Crystal; Space group; Theory; Result
C14H11F6N2OP; P-1, #2; r2SCAN+rVV10; mean electron mass 2.10 m_e
magnesium scandium selenide (MgSc2Se3); Immm, #71; r²SCAN; volume 20.4 Å³/atom
Na2Ba3C4N8; P21/c, #14; r²SCAN; "electron density of states mass 5.3 m_e; effective density of conduction states at 300 K 3.1e+20 per cm³; distance to the next conduction band 0.00 eV; hole mass 9.8 m_e; hole density of states mass 9.9 m_e; effective density of valence states at 300 K 7.8e+20 per cm³"
calcium hafnium fluoride (CaHfF6); Cmme, #67; r2SCAN shifted to the HSE06 gap; "onset of direct absorption at 1 per μm 9.69 eV; calculated onset above band gap 0.15 eV; onset of direct absorption at 10 per μm 9.86 eV; direct absorption at 589 nm 0.00 per μm; efficiency of an ideal solar cell 0.5 μm thick by direct absorption 0.0 %"
Ca-Cu-Ga compound Ca4CuGa; I422, #97; r²SCAN; bulk modulus 31 GPa
Ni-Rh-Bi compound Ni2RhBi4; C2/m, #12; r²SCAN; "states at the Fermi level per eV per atom of its element (Ni 3d) 0.48; states at the Fermi level per eV per atom of its element (Rh 4d) 0.64; states at the Fermi level per eV per atom of its element (Bi 6s) 0.045; states at the Fermi level per eV per atom of its element (Bi 6p) 0.39"
strontium copper indium sulfide (SrCu2InS4); I-42m, #121; r²SCAN; energy of formation -0.94 eV/atom
Ag2V3SbS6; Amm2; r²SCAN; states at Fermi level with spin-orbit coupling 0.55 per eV per atom